{"formula": "monoclinic potassium hexachlorostannate", "xc": "r²SCAN", "CBM effective mass [m0]": 0.77}
{"formula": "trigonal Sb₂AlP₂As", "sg": "P3m1, No. 156", "xc": "optB88-vdW", "remark": "doubtful: it relaxed to a cell whose proportions differ from the given one's by over 8%", "calculated E_gap [eV]": 0.00}
{"formula": "cubic Sc₄Co₇Ge₆", "sg": "Im-3m, No. 229", "case": "+1.6% uniaxial strain parallel to [111]", "xc": "rev-vdW-DF2", "near-Fermi-level density of states (DOS, window half-width ≈ 0.4 eV) [states/eV per atom]": 0.584}
{"formula": "Sn3SiO8", "sg": "C2/m", "xc": "GGA-PBEsol", "atomic volume [Å^3/atom]": 11.0}
{"formula": "cubic vanadium nitride (VN)", "sg": "Fm-3m, No. 225", "xc": "LAK", "near-Fermi-level density of states (DOS, window half-width ≈ 0.2 eV) [states/eV per atom]": 0.831, "average Fermi velocity [10⁵ m/s]": 4.294}
{"formula": "HfV", "sg": "Pm-3m", "xc": "GGA-PBE", "remark": "not the ground state", "calculated E_gap [eV]": 0.00}
{"formula": "trigonal Hg₃Zn₃SeTe₅", "sg": "P3m1, No. 156", "xc": "GGA-PBEsol", "atomic volume [Å^3/atom]": 30.1}
{"formula": "WMoS2Se2", "sg": "P-6m2", "case": "-1.5% biaxial strain in the (0001) plane", "xc": "PBE+D3(BJ)", "strain energy [meV per atom]": 7.306, "mean biaxial stress (tension positive) [GPa]": -4.128}
{"formula": "rhombohedral ordered Cd₀.₅Zn₀.₅Te", "sg": "R3m, No. 160", "xc": "Stillinger-Weber (force field)", "atomic volume [Å^3/atom]": 31.0}
{"formula": "monoclinic MnSbSe₂I", "sg": "C2/m, No. 12", "case": "nonmagnetic calculation", "xc": "LDA", "energy relative to the FM-initialized state [meV per Mn atom]": 692.2}
{"formula": "trigonal PbCdSe₂", "sg": "P3m1, No. 156", "xc": "PET-OMat-S (machine-learned potential)", "lowest q = 0 optical phonon frequency ν_opt (minus sign if imaginary) [1/cm]": 20.87}
{"formula": "monoclinic Cd₄AlVO₈", "sg": "P2/m, No. 10", "xc": "HSE06", "calculated direct band gap [eV]": 1.469}
{"formula": "cubic Sr₂MnFeO₆", "sg": "Fm-3m, No. 225", "xc": "GGA-PBEsol", "highest spin magnetic moment among all atomic sites [μ_B]": 2.958}
{"formula": "rhombohedral Si₂C₃", "sg": "R3m, No. 160", "case": "at 3 GPa", "xc": "r2SCAN+rVV10", "change in cell volume [%]": -6.346}
{"formula": "MoCoIr", "sg": "Imma", "xc": "SevenNet-l3i5 (machine-learned potential)", "remark": "without LO-TO splitting", "highest optical phonon frequency at Γ [1/cm]": 369}
{"formula": "hexagonal Ni₄AlAs₃", "sg": "P-6m2, No. 187", "case": "-0.5% uniaxial strain parallel to [0001]", "xc": "GGA-PBEsol", "average strain perpendicular to the loading direction [%]": 0.166}